## amorphous HfO2 on monolayer WSe2, Hf atom (bonded to 6 O at 1.97 to 2.25 Å and 1 F at 2.13 Å; bonded to the added F; 2.3 Å into the amorphous HfO2 from the interface) at an O dangling bond (backed by two Hf) with F in place of the O (charge 0; 1.4 Å into the amorphous HfO2 from the interface) in a stack
PBEsol ΔSCF on HSE06+D3(BJ) geometries results
remark: atoms' shifts narrowly missed their lab check; one small model of the interface; the frozen core made Hf's shifts 21% too large in test molecules
Hf 4f CLS vs. the same atom with the defect absent: 0.14 eV
initial-state term of ΔE_B(Hf 4f) relative to the same atom in the defect-free model: 0.12 eV
final-state contribution to the Hf 4f core-level shift relative to the same atom without the defect: 0.02 eV

## HfZrO4 [Pc, #7], vacancy–Sc complex (V_O–Sc_Hf), polar orthorhombic phase, Hf and Zr in alternate (001) planes, charge +1, on the O site with 2 Hf at 2.04 to 2.13 Å and 1 Zr at 2.17 Å, atom: Hf with 6 O at 2.00 to 2.23 Å, 2.4 Å from the defect
PBEsol ΔSCF on r²SCAN geometries results
remark: such values missed their lab check, which had only other elements; the frozen core may make Hf's shifts 10 to 20% too large
Hf 4f core-level binding energy shift from the defect-free crystal: 0.11 eV

## HfO2 film on the Ge(001) substrate, Hf atom (bonded to 7 O at 1.97 to 2.82 Å and 1 Cl at 3.03 Å; bonded to the added Cl; 2.0 Å into the amorphous HfO2 from the interface) at a Ge dangling bond (backed by three Ge) with added Cl (charge 0; 0.2 Å into the amorphous HfO2 from the interface) in a stack
PBEsol ΔSCF on HSE06 geometries results
remark: atoms' shifts narrowly missed their lab check; one small model of the interface; includes a wider rearrangement of the stack; the frozen core made Hf's shifts 21% too large in test molecules
Hf 4f CLS vs. the same atom with the defect absent: 0.10 eV
initial-state term of ΔE_B(Hf 4f) relative to the same atom in the defect-free model: 0.13 eV
final-state contribution to the Hf 4f core-level shift relative to the same atom without the defect: -0.03 eV

## monoclinic HfO2, Os substitutional on Hf, charge -2, atom: Hf with 7 O at 1.96 to 2.27 Å, 3.9 Å from the defect
HSE06 ΔSCF on r²SCAN geometries results
remark: such values missed their lab check, which had only other elements; the frozen core may make Hf's shifts 10 to 20% too large
Hf 4f core-level binding energy shift from the defect-free crystal: -0.84 eV

## amorphous HfO2 on amorphous InGaZn4O7, Hf atom (bonded to 6 O at 2.01 to 2.28 Å; 2.1 Å from the defect's centre; 3.8 Å into the amorphous HfO2 from the interface) at an O vacancy (charge 0; 3.1 Å into the amorphous HfO2 from the interface) in a stack
r²SCAN ΔSCF on HSE06 geometries results
remark: atoms' shifts narrowly missed their lab check; one small model of the interface; includes a wider rearrangement of the stack; the frozen core made Hf's shifts 21% too large in test molecules
Hf 4f CLS vs. the same atom with the defect absent: -0.79 eV

## HfO2/SiO2 on a (110)-oriented silicon substrate, Hf atom (bonded to 5 O at 2.00 to 2.07 Å; 2.7 Å from the defect's centre; 2.1 Å into the amorphous HfO2 from the SiO2/HfO2 interface nearest the channel's lower face) at interstitial H (charge +1; 2.4 Å into the amorphous HfO2 from the SiO2/HfO2 interface nearest the channel's lower face) in a stack
r²SCAN ΔSCF on HSE06 geometries results
remark: atoms' shifts narrowly missed their lab check; one small model of the interface; a final state kept from drawing electrons into an empty level; the frozen core made Hf's shifts 21% too large in test molecules
Hf 4f BE shift (reference: mean peak position inside the amorphous HfO2, defect absent): 0.34 eV

## amorphous HfO2 on amorphous InGaZnO4, Hf atom (bonded to 6 O at 2.00 to 2.20 Å; 2.5 Å from the defect's centre; 4.9 Å into the amorphous HfO2 from the interface) at an O vacancy (charge +2; 3.3 Å into the amorphous HfO2 from the interface) in a stack
HSE06 ΔSCF results
remark: atoms' shifts narrowly missed their lab check; one small model of the interface; the frozen core made Hf's shifts 21% too large in test molecules
Hf 4f BE shift (reference: mean peak position inside the amorphous HfO2, defect absent): 0.36 eV

## rhombohedral LaAlO3 [R-3c, #167], vacancy–Hf complex (V_La–Hf_Al), charge -2, atom: Hf with 6 O at 1.97 to 2.07 Å, part of the defect
r²SCAN ΔSCF results
remark: such values missed their lab check, which had only other elements; the frozen core may make Hf's shifts 10 to 20% too large
Hf 4f core-level shift with respect to Hf_Al in the +1 charge state: -0.35 eV
initial-state component of the Hf 4f XPS chemical shift, referenced to hafnium substituting for aluminum in the +1 charge state: -0.37 eV
core-hole screening contribution to the Hf 4f binding-energy shift with respect to substitutional Hf_Al with charge +1: 0.02 eV